First-principles data

| Crystal | Symmetry | Case | Theory | Remark | Result |
|---|---|---|---|---|---|
| KYTi2O6 | Amm2 | on the lattice of KYHf2O6 | GGA-PBEsol | - | theoretical energy band gap 2.33 eV |
| SnO | - | atomically thin sheet, on the lattice of PbO | GGA-PBE | doubtful | harmonic mean of the directional hole effective masses 1.971 m0 |